[SiF3(OH)2]⁻ dissolved in water (trigonal bipyramid, spin singlet) was studied in B3LYP-D4/C-PCM with no outer waters, where its smallest bond length between Si and F equals 1.648 Å, its length of the longest silicon–fluorine bond equals 1.728 Å and its r(Si-OH) equals 1.672 Å. Within B3LYP-D4/C-PCM with no outer waters, aqueous [SiF4(OH)]⁻ (trigonal bipyramidal, singlet) is found to have a smallest bond length between Si and F of 1.641 Å, a length of the longest silicon–fluorine bond of 1.703 Å and a r(Si-OH) of 1.662 Å.